Computed values

Sr3Zn6SbAs5 (space group P31m) by PW91 (remark: doubtful: the gap is so narrow that the bands may be crossed or inverted) → computed energy gap 0.12 eV
(100)-oriented TiZrSi₂ surface (space group P2₁/m), 5.1 Å film by DFT (LDA) → N(E) within ~0.2 eV of E_F 0.693 states/eV per atom
AlNaGe (space group P4/nmm), neutral Na vacancy, 24-atom cell by DFT-PBE → N(E) within ~0.4 eV of E_F 0.186 states/eV per atom
ScB₂ (scandium diboride), film, in (112̄0) orientation,, about 11 Å thick, with Zr for the outermost Sc by DFT-PBE → vacuum work function 3.78 eV
ScSiGeNbO₈ (space group I4̄m2) by MACE-MPA-0+D3(BJ) (machine-learned potential) → elastic Debye temperature θ_D 620.3 K
GaInSeTe (space group P3m1), two-dimensional (2D) nanosheet, 1 layer by HSE06@PBE → computed energy gap 2.37 eV
PrMg₂ (space group I4₁/amd) by DFT (r2SCAN) → magnetization M 0.84 μB per atom
AlInMgO₄ (space group R3m), Hg substituting for Al, 1 in 4 by PBE+D3(BJ) (remark: doubtful: it includes the strain energy of another functional's geometry) → substitution energy E_sub 8.32 eV